Task: estimate the r2SCAN meta-GGA result for BaLa5Ga3 (Pnma) (remark: the magnetic order is undecided).
Answer: net spin moment 0.2 Bohr magnetons per atom

Task: estimate the r2SCAN meta-GGA result for Mn3Pd7 (#12).
Answer: net spin moment 0.0 Bohr magnetons per atom

Q: What does r2SCAN meta-GGA give for Mn8Si (#11)?
A: The net spin moment is 0.1 Bohr magnetons per atom.

Task: estimate the r2SCAN meta-GGA result for ThVO4 (#141).
Answer: net spin moment 0.0 Bohr magnetons per atom

Task: estimate the r2SCAN meta-GGA result for BaCrRuH6 (#78).
Answer: net spin moment 0.0 Bohr magnetons per atom

Task: estimate the r2SCAN meta-GGA result for YTiN (#5) (remark: the magnetic order is undecided).
Answer: net spin moment 0.1 Bohr magnetons per atom

Q: What does r2SCAN meta-GGA give for Sc3Co2Al (#227)?
A: The net spin moment is 0.0 Bohr magnetons per atom.

Task: estimate the r2SCAN meta-GGA result for CuGa3O5 (#12).
Answer: net spin moment 0.0 Bohr magnetons per atom